Simulation summary

With PBEsol+DMFT, we obtain for orthorhombic Zr₆AlCrO₂ (Amm2, #38) (at 8 GPa) a largest local d moment surviving at long times in the paramagnet of 0.582 μ_B, an instantaneous d-shell moment (maximum over sites) of 2.164 μ_B and a quasiparticle mass renormalization of 1.133.
With PBEsol+DMFT, we obtain for monoclinic CoPt₃Ni₄ (C2/m, #12) a largest local d moment surviving at long times in the paramagnet of 1.511 μ_B, an instantaneous d-shell moment (maximum over sites) of 1.865 μ_B and a quasiparticle mass renormalization of 3.022.
Calculations on tetragonal BaRu₂SiP (I4mm, #107) with PBEsol+DMFT yield a largest local d moment surviving at long times in the paramagnet of 0.000 μ_B, an instantaneous d-shell moment (maximum over sites) of 1.410 μ_B and a quasiparticle mass renormalization of 1.092.
With PBEsol+DMFT, we obtain for hexagonal CaNi₂Ga (P6₃/mmc, #194) a largest local d moment surviving at long times in the paramagnet of 0.055 μ_B, an instantaneous d-shell moment (maximum over sites) of 0.949 μ_B and a quasiparticle mass renormalization of 1.259.
With PBEsol+DMFT, we obtain for cubic Pd₇Au (Fm3̄m, #225) a largest local d moment surviving at long times in the paramagnet of 0.140 μ_B, an instantaneous d-shell moment (maximum over sites) of 0.735 μ_B and a quasiparticle mass renormalization of 1.263.
Calculations on Nb4W5 (I4/mmm) (+2.4% uniaxial strain along [110]) with PBEsol+DMFT yield a largest local d moment surviving at long times in the paramagnet of 0.051 μ_B, an instantaneous d-shell moment (maximum over sites) of 1.714 μ_B and a quasiparticle mass renormalization of 1.043.
Calculations on hexagonal YRh₂Zn₃ (P6/mmm, #191) with PBEsol+DMFT yield a largest local d moment surviving at long times in the paramagnet of 0.045 μ_B, an instantaneous d-shell moment (maximum over sites) of 1.066 μ_B and a quasiparticle mass renormalization of 1.054.
With PBEsol+DMFT, we obtain for tetragonal Mo₂N (P4₂/mnm, #136) a largest local d moment surviving at long times in the paramagnet of 0.121 μ_B, an instantaneous d-shell moment (maximum over sites) of 1.752 μ_B and a quasiparticle mass renormalization of 1.156.
Calculations on L12 Fe₃Ge (-2% uniaxial strain along [001]) with PBEsol+DMFT yield a largest local d moment surviving at long times in the paramagnet of 1.683 μ_B and an instantaneous d-shell moment (maximum over sites) of 2.249 μ_B.
Calculations on Mo3Al3Co2 (Pmm2) with PBEsol+DMFT yield a largest local d moment surviving at long times in the paramagnet of 0.297 μ_B, an instantaneous d-shell moment (maximum over sites) of 1.774 μ_B and a quasiparticle mass renormalization of 1.359.
Calculations on cubic VCo₂Ga (Pm3̄m, #221) with PBEsol+DMFT yield a largest local d moment surviving at long times in the paramagnet of 0.460 μ_B, an instantaneous d-shell moment (maximum over sites) of 1.868 μ_B and a quasiparticle mass renormalization of 1.688.
With PBEsol+DMFT, we obtain for cubic HfRhCoGa (F4̄3m, #216) (+2.4% shear strain between [110] and [001]) a largest local d moment surviving at long times in the paramagnet of 0.573 μ_B, an instantaneous d-shell moment (maximum over sites) of 1.484 μ_B and a quasiparticle mass renormalization of 1.767.
Calculations on orthorhombic PtPdCu₃ (Imm2, #44) with PBEsol+DMFT yield a largest local d moment surviving at long times in the paramagnet of 0.024 μ_B, an instantaneous d-shell moment (maximum over sites) of 0.659 μ_B and a quasiparticle mass renormalization of 1.011.
Calculations on HfNbS3Te (P3m1) with PBEsol+DMFT yield a largest local d moment surviving at long times in the paramagnet of 0.257 μ_B, an instantaneous d-shell moment (maximum over sites) of 1.692 μ_B and a quasiparticle mass renormalization of 1.163.
With PBEsol+DMFT, we obtain for tetragonal Ba₂VO₄ (I4/mmm, #139) a largest local d moment surviving at long times in the paramagnet of 0.736 μ_B, an instantaneous d-shell moment (maximum over sites) of 1.585 μ_B and a quasiparticle mass renormalization of 2.117.
With PBEsol+DMFT, we obtain for orthorhombic BaCu₃O₄ (Cmmm, #65) (-2.25% uniaxial strain along [100]) a largest local d moment surviving at long times in the paramagnet of 0.442 μ_B, an instantaneous d-shell moment (maximum over sites) of 0.903 μ_B and a quasiparticle mass renormalization of 3.017.
Calculations on Co2Pd3Ni2 (R3m) with PBEsol+DMFT yield a largest local d moment surviving at long times in the paramagnet of 1.846 μ_B and an instantaneous d-shell moment (maximum over sites) of 1.987 μ_B.
With PBEsol+DMFT, we obtain for rhombohedral Zr₄Ir₂Co (R3̄m, #166) (-2% biaxial strain in the (0001) plane) a largest local d moment surviving at long times in the paramagnet of 0.595 μ_B, an instantaneous d-shell moment (maximum over sites) of 1.532 μ_B and a quasiparticle mass renormalization of 1.431.
Calculations on cubic Mn₆FeInO₂ (Fm3̄m, #225) (-1.2% biaxial strain in the (001) plane) with PBEsol+DMFT yield a largest local d moment surviving at long times in the paramagnet of 3.667 μ_B and an instantaneous d-shell moment (maximum over sites) of 3.802 μ_B.
With PBEsol+DMFT, we obtain for CrPt5As (P4/mmm) a largest local d moment surviving at long times in the paramagnet of 3.601 μ_B and an instantaneous d-shell moment (maximum over sites) of 3.821 μ_B.
Calculations on tetragonal V₂Ag₅ (I4/mmm, #139) (on the lattice of Ti2Ag5) with PBEsol+DMFT yield a largest local d moment surviving at long times in the paramagnet of 0.781 μ_B, an instantaneous d-shell moment (maximum over sites) of 2.083 μ_B and a quasiparticle mass renormalization of 1.623.
Calculations on tetragonal Fe₅GaIn₂ (P4/mmm, #123) (at 10 GPa) with PBEsol+DMFT yield a largest local d moment surviving at long times in the paramagnet of 2.584 μ_B and an instantaneous d-shell moment (maximum over sites) of 2.781 μ_B.
Calculations on trigonal CMn₂ (P3̄m1, #164) with PBEsol+DMFT yield a largest local d moment surviving at long times in the paramagnet of 1.934 μ_B and an instantaneous d-shell moment (maximum over sites) of 2.636 μ_B.
Calculations on cubic VMnFeGa (P4̄3m, #215) with PBEsol+DMFT yield a largest local d moment surviving at long times in the paramagnet of 1.908 μ_B, an instantaneous d-shell moment (maximum over sites) of 2.719 μ_B and a quasiparticle mass renormalization of 2.548.
Calculations on tetragonal LaMn₂Sn₂ (I4/mmm, #139) with PBEsol+DMFT yield a largest local d moment surviving at long times in the paramagnet of 3.403 μ_B and an instantaneous d-shell moment (maximum over sites) of 3.572 μ_B.
Calculations on Co2CuAl (P4/mmm) with PBEsol+DMFT yield a largest local d moment surviving at long times in the paramagnet of 0.688 μ_B, an instantaneous d-shell moment (maximum over sites) of 1.497 μ_B and a quasiparticle mass renormalization of 2.152.
Calculations on tetragonal Ru₂VO₆ (P4₂/mnm, #136) with PBEsol+DMFT yield a largest local d moment surviving at long times in the paramagnet of 0.522 μ_B, an instantaneous d-shell moment (maximum over sites) of 1.617 μ_B and a quasiparticle mass renormalization of 1.532.
With PBEsol+DMFT, we obtain for tetragonal CoSn₄ (P4/nbm, #125) (+1% biaxial strain in the (001) plane, other dimensions held) a largest local d moment surviving at long times in the paramagnet of 0.137 μ_B, an instantaneous d-shell moment (maximum over sites) of 1.369 μ_B and a quasiparticle mass renormalization of 1.211.
With PBEsol+DMFT, we obtain for tetragonal FeCo₉Zn₂ (P4/mmm, #123) a largest local d moment surviving at long times in the paramagnet of 1.544 μ_B, an instantaneous d-shell moment (maximum over sites) of 2.263 μ_B and a quasiparticle mass renormalization of 2.651.
Calculations on CuS (C2/m) with PBEsol+DMFT yield a largest local d moment surviving at long times in the paramagnet of 0.013 μ_B, an instantaneous d-shell moment (maximum over sites) of 0.433 μ_B and a quasiparticle mass renormalization of 1.004.
With PBEsol+DMFT, we obtain for hexagonal VCo₇ (P6̄m2, #187) a largest local d moment surviving at long times in the paramagnet of 0.553 μ_B, an instantaneous d-shell moment (maximum over sites) of 1.866 μ_B and a quasiparticle mass renormalization of 1.713.
With PBEsol+DMFT, we obtain for hexagonal TaMoC₂ (P6̄m2, #187) a largest local d moment surviving at long times in the paramagnet of 0.069 μ_B, an instantaneous d-shell moment (maximum over sites) of 1.707 μ_B and a quasiparticle mass renormalization of 1.024.